DFT results

## Co2CsP2 (space group I4/mmm)
PBEsol results
electronic DOS in a window of about ±0.2 eV centered on the Fermi energy: 0.433 states/eV per atom

## Pt3SrP (space group P4mm)
PET-MAD-S 1.6 (machine-learned potential) results
atomic volume: 18.3 Å³ per atom

## Ge5C3 (space group I-42m)
r2SCAN results
atomic volume: 14.3 Å³ per atom

## Al4NP2As (space group Pmm2), under uniaxial strain of -1% in the [001] direction
LDA results
energy difference ΔE with respect to the unstrained lattice: 0.424 meV per atom
axial stress under uniaxial loading (tensile positive): -0.728 GPa

## Cr3Si (space group Fm-3m)
MACE-MPA-0 (machine-learned potential) results
lowest zone-center optical phonon frequency (negative if imaginary): 140.4 cm-1

## FrK3Br4 (space group Cmmm), on the lattice of FrK3Cl4
HSE06 results
calculated smallest direct gap: 5.478 eV

## In2Ga3Sb5 (space group Imm2)
PBEsol results
remark: without LO-TO splitting
highest Γ-point phonon frequency: 213 cm-1

## Pb2H2O2ClBr (space group P3m1)
r2SCAN results
enthalpy of formation: -1.22 eV atom⁻¹